At the PBEsol+DMFT level, a substitutional S impurity at the N site in CrWCN (P3m1) (1 out of 9) shows a largest local d moment surviving at long times in the paramagnet of 0.377 μ_B and a largest equal-time local magnetic moment of any d shell of 1.990 μ_B.

According to DFT (PBEsol), the (100) surface of In3BiTe4 (I4/mmm) (9.4 Å film) has a density of states within about 0.2 eV of the Fermi energy of 0.579 states/eV per atom.

According to PET-OMat-S (machine-learned potential), FeCo2Ni2 (I4mm) has an average volume per atom of 11 A^3/atom.

At the DFT (r2SCAN) level, Ge substituting for Ga (site 3 of 3) in a sheet of InGa3Se4 (1 in 12) (remark: doubtful) shows a ΔE$_{sub}$ of 1.9 eV.

According to r2SCAN+D3(BJ), a (110)-oriented surface of Mg$_3$ZnAl (C2/m) (12.5 Å thick film) has a γ$_{surf}$ of 0.9 J/m^2.

According to DFT (r2SCAN), a neutral Ta-on-Ti antisite (6-fold site) in Ti3TaC2 (P63/mmc) (48-atom cell) has a density of states within about 0.4 eV of the Fermi energy of 0.580 states/eV per atom.

According to DFT (r2SCAN), a neutral Si vacancy defect in HfPt$_2$Si$_2$ (I4/mmm) (25-atom host supercell) has a density of states within about 0.4 eV of the Fermi energy of 0.466 states/eV per atom.

According to r2SCAN+D3(BJ), the (11-20) surface of AgIn3 (P-6m2) (4.8 Å film) has a density of states within about 0.2 eV of the Fermi energy of 0.443 states/eV per atom.